Calculations on the Pb_Al defect in α-aluminum fluoride with r²SCAN yield a no. of unpaired e⁻ (charge +1) of 0.0, a no. of unpaired e⁻ (charge 0) of 1, a no. of unpaired e⁻ (charge -1) of 0.0 and an on-site magnetic moment of Pb in the 0 charge state, integrated over the PAW sphere of 0.40 Bohr magnetons.
With r²SCAN, we obtain for the Ru_Sn defect in inverse spinel zinc orthostannate [No. 91] (remark: the spin is unsure) a no. of unpaired e⁻ (charge +2) of 2, a no. of unpaired e⁻ (charge +1) of 3, a no. of unpaired e⁻ (charge 0) of 2, a no. of unpaired e⁻ (charge -1) of 1, an on-site magnetic moment of Ru in the +2 charge state, integrated over the PAW sphere of 1.73 Bohr magnetons and an on-site magnetic moment of Ru in the +1 charge state, integrated over the PAW sphere of 2.09 Bohr magnetons.